MPB, on r2SCAN with the gap of HSE06 run on Ba2TiO4 (No. 14) finished: shortest wavelength at which a waveguide's dispersion is anomalous = 625 nm
MPB, on r2SCAN with the gap of HSE06 run on LaSiBO5 (No. 7) finished: shortest wavelength at which a waveguide's dispersion is anomalous = 562 nm
MPB, on r2SCAN+rVV10 with the gap of HSE06 run on LaBi5O9 (Cm) finished: shortest wavelength at which a waveguide's dispersion is anomalous = 757 nm
MPB, on r2SCAN with the gap of HSE06 run on LaY3O6 (No. 206) finished: shortest wavelength at which a waveguide's dispersion is anomalous = 600 nm